First-principles data

| Compound | Space group | Case | Functional | Electron affinity [eV] |
|---|---|---|---|---|
| PbO2 (plumbic oxide) | Pnnm, No. 58 | (010) facet, thickness t = 12.5 Å | PBEsol | 7.37 |
| Ga2AlAs3 | P31m, No. 157 | (10-10) facet, thickness t = 6.0 Å | HSE06 | 4.29 |
| ordered In0.2Al0.8As0.6Sb0.4 | Imm2, No. 44 | (010) facet, thickness t = 8.4 Å | HSE12s | 4.03 |
| ordered In0.8Al0.2P | I-4m2, No. 119 | (100) facet, thickness t = 8.2 Å | PBEsol | 4.08 |